Simulation summary

DFT (PBEsol) gives Ni4PdGa3 in P4/mmm an atomic volume of 12.0 Å³ per atom.
DFT (r2SCAN) gives a Mg substitutional on Pd in L12 VPd3 (site fraction 1/24) a lattice parameter a of 3.890 Å, an average distance from the dopant site to its 12 nearest neighbors of 2.769 Å and a relative change in volume per atom of 0.648 %.
DFT (r2SCAN) gives the Ti-Co-Cu compound Ti2Co2Cu in P4/mbm a DOS near E_F (about ±0.2 eV) of 0.756 states/eV per atom.
DFT (PBEsol) predicts that the (001) surface plane of Sr-Ir-In compound SrIrIn2 in Cmcm (thickness t = 4.0 Å) has a calculated band gap of 0.00 eV.
DFT (PBEsol) predicts that the Ba-Au-In compound BaAuIn3 in I4mm has a DOS near E_F (about ±0.2 eV) of 0.406 states/eV per atom.
PET-MAD-S 1.6 (machine-learned potential) predicts that the Y-Pt-Pd-Sn compound Y3PtPd2Sn3 in P-62m has a lowest q = 0 optical phonon frequency ν_opt (minus sign if imaginary) of 84.57 cm^-1.
hybrid DFT (HSE06) predicts that the (100) surface plane of Tl2PtCl5Br in I4mm (thickness t = 10.4 Å) has a valence band maximum below the vacuum level of 7.65 eV.
hybrid DFT (HSE06) predicts that the (001) surface plane of Cs2PbBrI3 in Immm (thickness t = 9.5 Å) has a calculated minimum direct band gap of 2.451 eV.
DFT (r2SCAN) predicts that a neutral Ga vacancy (site 3 of 3) in GaAlAs2 in Pm (48-atom cell) has a mean outward relaxation of the nearest neighbours around the defect of -0.133 Å and a largest displacement magnitude among host-lattice atoms of 0.164 Å.
HISS predicts that Pd4Bi3 in I4/mmm has a DOS near E_F (about ±0.4 eV) of 0.268 states/eV per atom.
hybrid DFT (HSE06) gives CsRb2Au3Sb2 in R-3m a Voigt–Reuss–Hill shear modulus of 7.63 GPa, an aggregate Young's modulus Y (VRH) of 19.85 GPa, a stiffness matrix element C11 of 24.76 GPa, a stiffness matrix element C12 of 8.33 GPa, a stiffness matrix element C13 of 12.91 GPa and a stiffness matrix element C33 of 36.06 GPa.
DFT (PBEsol) gives InAl3P2Sb2 in P3m1 a bulk modulus B_0 of 62 GPa.
optPBE-vdW gives an atomically thin sheet of indium telluride (In2Te3) in C2/m (2-layer slab) an electron affinity χ of 4.34 eV.
hybrid DFT (HSE06) gives a Mn substitutional on Si (site 2 of 2) in α-SrSiO3 in C2/c (site fraction 1/6) a calculated width of the largest electronic gap close to E_F of 2.959 eV, a calculated HOMO-LUMO energy gap ΔE_HL of 2.959 eV, a net magnetic moment of the simulation cell (spin only) of 3 μ_B and a maximum spin magnetic moment on a single atom of 2.476 μ_B.
rMS-RPBEl gives the (110) surface plane of Sc-Fe-Al compound ScFeAl2 in P4/mmm (thickness t = 6.2 Å) a DOS near E_F (about ±0.2 eV) of 0.720 states/eV per atom and a maximum spin magnetic moment on a single atom of 2.308 μ_B.
hybrid DFT (HSE06) predicts that neutral antisite P on the Ti sublattice in titanium phosphide (Ti4P3) in I-43d (supercell of 28 atoms) has a DOS near E_F (about ±0.4 eV) of 0.400 states/eV per atom.
hybrid DFT (HSE06) predicts that the (100) surface of Ga5Al7 in C2/m (13.1 Å film) (remark: doubtful) has a DOS near E_F (about ±0.2 eV) of 0.340 states/eV per atom.
DFT (PBEsol) predicts that a neutral Cu monovacancy (site 3 of 4) in ordered Hf0.5Zr0.5Cu3 in Pmm2 (supercell of 32 atoms) has a DOS near E_F (about ±0.4 eV) of 0.520 states/eV per atom.
DFT (PBEsol) predicts that the Pt-Au-Pd-Cu compound PtAu3Pd2Cu6 in I4mm has a ΔH_f of -0.11 eV per atom.
DFT (PBEsol) predicts that a neutral Ge vacancy (10-fold site) in BaPd6Ge4 in P-6m2 (33-atom cell) has a DOS near E_F (about ±0.4 eV) of 0.428 states/eV per atom.
hybrid DFT (HSE06) predicts that a Mg substitutional on In in Y-Ag-In compound Y5Ag2In in I4/mcm (site fraction 1/4) has a DOS near E_F (about ±0.4 eV) of 0.928 states/eV per atom.
rVV10 gives zirconium titanium sulfide (Zr2TiS6) in P-3m1 a calculated width of the largest electronic gap close to E_F of 0.350 eV and a calculated HOMO-LUMO energy gap ΔE_HL of 0.350 eV.
HSE03 predicts that the (100) surface of ScAu3 in Pmmn (4.8 Å film) has a DOS near E_F (about ±0.2 eV) of 0.338 states/eV per atom.
optB88-vdW predicts that the V-Ni-Al-Ga compound V2Ni8AlGa in P-1 (remark: doubtful: it includes the strain energy of another functional's geometry) has a mixing enthalpy with respect to C2/m VNi4Al and C2/m VNi4Ga of -2.106 meV/atom.
hybrid DFT (HSE06) gives Ti3MoGa2 in P4/mmm (remark: doubtful: it includes the strain energy of another functional's geometry) a ΔH_f of -0.43 eV per atom.
HSE12s predicts that La5In3 in C2/c has a DOS near E_F (about ±0.4 eV) of 0.862 states/eV per atom.
DFT (PBEsol) gives the (100) surface plane of Nb-Au compound NbAu in Cmme (thickness t = 5.4 Å) a DOS near E_F (about ±0.2 eV) of 0.776 states/eV per atom.
hybrid DFT (HSE06) gives a (010) film of BaSi2 (about 8 Å thick, with La for the outermost Ba) a work function Φ of 3.99 eV.
GAM predicts that the (110) surface plane of thallium lead selenide (Tl2Pb2Se3) in C2/m (thickness t = 8.2 Å) has an electron affinity χ of 3.19 eV.
rVV10 predicts that a neutral Hf monovacancy (site 3 of 4) in ordered HfSe1.5Te0.5 in P3m1 (supercell of 36 atoms) has a DOS near E_F (about ±0.4 eV) of 0.157 states/eV per atom.
DFT-LDA gives the (100) surface plane of Sn-Hg-Bi compound Sn2HgBi2 in P-1 (thickness t = 8.8 Å) a work function Φ of 4.15 eV.
hybrid DFT (HSE06) predicts that an Ir substitutional on Pt in Sr-Pt-Ga-Al compound SrPt2GaAl in I-4m2 (site fraction 1/10) has a DOS near E_F (about ±0.4 eV) of 0.384 states/eV per atom.